Zr3InCN (space group P-3m1) was studied in DFT-r2SCAN, where its lightness (L*) equals 78, its CIELAB a* equals 0.00, its CIE b* equals 3 and its C*ab equals 3.

SrPdGa2Si (space group Imm2) was studied in DFT-r2SCAN, where its lightness (L*) equals 76, its CIELAB a* equals 0.00, its CIE b* equals -3 and its C*ab equals 3.

Within DFT-r2SCAN, Al1 Ta1 Ti1 (space group Pnma) is found to have a lightness (L*) of 79, a CIELAB a* of -1, a CIE b* of 3 and a C*ab of 3.

Al5 Cu1 Sc1 (space group P4/mmm) was studied in DFT-r2SCAN, where its lightness (L*) equals 81, its CIELAB a* equals -1, its CIE b* equals 0.00 and its C*ab equals 1.

Al1 In1 Sr1 (space group Pnma) was studied in DFT-r2SCAN, where its lightness (L*) equals 82, its CIELAB a* equals -3, its CIE b* equals 0.00 and its C*ab equals 3.

Within DFT-r2SCAN, Pt1 Sn2 Y1 (space group Cmcm) is found to have a lightness (L*) of 77, a CIELAB a* of 1, a CIE b* of 2 and a C*ab of 2.

Ba1 Pd5 Sb2 (space group Immm) was studied in DFT-r2SCAN, where its lightness (L*) equals 75, its CIELAB a* equals 2, its CIE b* equals 4 and its C*ab equals 4.

Sc3Zr2Zn3 (space group Immm) was studied in DFT-r2SCAN, where its lightness (L*) equals 79, its CIELAB a* equals -3, its CIE b* equals 3 and its C*ab equals 4.